Computed values

| Compound | Space group | Case | Method | Result |
|---|---|---|---|---|
| InGa2N3 | Cm | - | PW91 | electron band mass 0.07 mₑ |
| L11 NiCu | R-3m | +2% biaxial strain in the (0001) plane, other dimensions held | GGA-PBEsol | mean distance to the closest neighbouring atom 2.501 Å; minimum first-shell distance around Cu 2.501 Å; distance from copper to the furthest atom in its first coordination sphere 2.523 Å |